Calculated properties

With SCAN, we obtain for MgTi₂Sn (#123) (remark: doubtful: it includes the strain energy of another functional's geometry) an E_f of -0.2 eV atom⁻¹.